{"compound": "an adlayer of EtCp on Ni/Si-terminated NiSi(111)", "system": "1.16 nm² cell", "method": "rev-vdW-DF2", "remark": "a forced packing, past saturation", "work function (5.2 per nm²) [eV]": 3.91, "mean Bader charge per adsorbate (5.2 per nm²) [e]": -0.60}
{"compound": "CH3 overlayer on Mo(111)", "system": "A = 1.2 nm²", "method": "rev-vdW-DF2", "remark": "at best metastable in rev-vdW-DF2", "work function (11.6 per nm²) [eV]": 4.35, "mean Bader charge per adsorbate (11.6 per nm²) [e]": -0.46}
{"compound": "CH3CH(CH2)CH3 on Al-terminated theta-CuAl2(001)", "system": "A = 1.46 nm²", "method": "rev-vdW-DF2", "remark": "the surface itself rearranges", "work function (3.4 per nm²) [eV]": 4.15, "mean Bader charge per adsorbate (3.4 per nm²) [e]": -0.71, "work function (4.1 per nm²) [eV]": 4.08, "mean Bader charge per adsorbate (4.1 per nm²) [e]": -0.71, "work function (4.8 per nm²) [eV]": 3.95, "work function (5.5 per nm²) [eV]": 4.10}
{"compound": "pseudomorphic zinc on iridium (111)", "system": "1 ML film", "method": "r2SCAN+rVV10", "work function [eV]": 4.67, "shortest distance from the first layer to substrate Ir [Å]": 2.66, "Bader charge per atom of the first layer [e]": 0.22, "magnitude of the top layer's Hirshfeld spin moment per atom [μB]": 0.00}
{"compound": "adsorbed CH3O on Si-terminated PtSi(011), with lattice axes ordered b < a < c", "system": "A = 1.58 nm²", "method": "rev-vdW-DF2", "remark": "the surface itself rearranges; may be far too high, as forms that rebuild the surface were set aside", "work function (7.6 per nm²) [eV]": 3.59, "mean Bader charge per adsorbate (7.6 per nm²) [e]": -0.81, "work function (10.1 per nm²) [eV]": 3.66, "mean Bader charge per adsorbate (10.1 per nm²) [e]": -0.80, "work function (10.8 per nm²) [eV]": 3.22, "mean Bader charge per adsorbate (10.8 per nm²) [e]": -0.81}
{"compound": "aluminum (111) surface, bare before adsorption, with 21.8 × 10¹⁴ F atoms/cm² adsorbed", "system": "cell area 0.83 nm²", "method": "rev-vdW-DF2//r2SCAN+rVV10", "remark": "a rebuilt layer, which a real surface needn't reach; r2SCAN+rVV10 missed its lab check on level shifts", "work function [eV]": 4.50, "change in work function from the unmodified surface [eV]": 0.25}
{"compound": "layer of C atoms adsorbed on Sc/Si-terminated ScSi(010) (lattice constants c < a < b)", "system": "A = 1.16 nm²", "method": "rev-vdW-DF2", "work function (0.9 per nm²) [eV]": 2.95, "mean Bader charge per adsorbate (0.9 per nm²) [e]": -2.37}
{"compound": "SiF overlayer on tetragonal WSi2(112) with Si termination", "system": "A = 1.24 nm²", "method": "rev-vdW-DF2", "remark": "the surface itself rearranges; lies above a mixture of thinner and denser layers in rev-vdW-DF2", "work function (3.2 per nm²) [eV]": 5.42, "mean Bader charge per adsorbate (3.2 per nm²) [e]": -0.02}
{"compound": "pseudomorphic iron on iridium (100)", "system": "1 ML film", "method": "r2SCAN+rVV10", "work function [eV]": 4.57, "shortest distance from the first layer to substrate Ir [Å]": 2.63, "Bader charge per atom of the first layer [e]": 0.40, "magnitude of the top layer's Hirshfeld spin moment per atom [μB]": 3.17, "top layer's d-band centre relative to the Fermi level [eV]": -1.39}
{"compound": "SiH-covered Si-terminated NbSi2(10-12)", "system": "A = 1.53 nm²", "method": "rev-vdW-DF2", "remark": "the surface itself rearranges; at best metastable in rev-vdW-DF2", "work function (15.0 per nm²) [eV]": 4.40, "mean Bader charge per adsorbate (15.0 per nm²) [e]": -0.09}
{"compound": "Cr single atom + V_S(top) + V_S(bottom), nearest pair, in free-standing 1T-TiS2 monolayer", "system": "relaxed adsorbed position, 46 atoms per periodic cell of the sheet", "method": "r2SCAN+rVV10", "work function (on the atom's side) [eV]": 5.21}
{"compound": "IrAl", "space_group": "Pm-3m", "system": "free-standing 1.82 nm thick (111) film, 21 atomic layers, both faces Al-terminated", "method": "r2SCAN", "remark": "this method missed its lab check on elements' work functions", "work function [eV]": 4.82}
{"compound": "iridium (111) surface, bare before adsorption, with 3.9 × 10¹⁴ Br atoms/cm² adsorbed", "system": "cell area 0.76 nm²", "method": "RPBE//r2SCAN+rVV10", "remark": "r2SCAN+rVV10 missed its lab check on level shifts", "work function [eV]": 4.42, "change in work function from the unmodified surface [eV]": -0.94}
{"compound": "an adlayer of CN on Ru(10-11)", "system": "0.93 nm² cell", "method": "rev-vdW-DF2", "work function (4.3 per nm²) [eV]": 5.93, "mean Bader charge per adsorbate (4.3 per nm²) [e]": -0.82, "work function (5.4 per nm²) [eV]": 6.08, "mean Bader charge per adsorbate (5.4 per nm²) [e]": -0.77, "work function (7.6 per nm²) [eV]": 6.32, "mean Bader charge per adsorbate (7.6 per nm²) [e]": -0.71}
{"compound": "one Ir atom on free-standing graphene with a 21.8° tilt boundary of pentagons and heptagons", "system": "where it lands, in a periodic sheet of 96 atoms", "method": "r2SCAN+rVV10", "work function (on the atom's side) [eV]": 4.33}
{"compound": "adsorbed layer of Br atoms on N/Ti-terminated TiN(100)", "system": "A = 1.07 nm²", "method": "rev-vdW-DF2", "work function (11.2 per nm²) [eV]": 5.33, "mean Bader charge per adsorbate (11.2 per nm²) [e]": -0.37}